AgHf2NSc [P4/mmm, tetragonal] | DFT-r2SCAN | CIELAB lightness L*: 74 | a*: 1 | b* value: -3 | chroma in the CIE L*a*b* colour space: 4